DFT-PBEsol predicts that Au_4 on α-Al2O3(0001) with 15.3 μ-OH per nm² (hydroxylated surface) (minimum-energy configuration found, non-reacted with the surface) (remark: the same calculation in r2SCAN+rVV10 missed its lab check; may include a change of the surface itself) has a detachment energy of one atom to an isolated adatom of 2.51 eV.

DFT-PBEsol predicts that Al cluster with 5 atoms on Ru(0001) (minimum-energy configuration found, non-reacted with the surface) (remark: the same calculation in r2SCAN+rVV10 missed its lab check; a larger cell may hold a lower, longer shape) has a detachment energy of one atom to an isolated adatom of 0.42 eV.

DFT-PBEsol gives a 4-atom Ta cluster on bare TaC(100) (lowest form found, unreacted with the surface) (remark: the same calculation in r2SCAN+rVV10 missed its lab check; rests on an intact structure that is metastable against reacting with the surface) a detachment energy of one atom to an isolated adatom of 3.57 eV.

r²SCAN+rVV10 predicts that a 5-atom Rh nanocluster on the CH3-capped Si(111) surface, one CH3 per top Si atom (minimum-energy configuration found, non-reacted with the surface) (remark: this method missed its lab check; may include a change of the surface itself; an atom lies within the surface; includes the cost of raising sunken adatoms to the surface; rests on an intact structure that is metastable against reacting with the surface) has a detachment energy of one atom to an isolated adatom of 0.28 eV.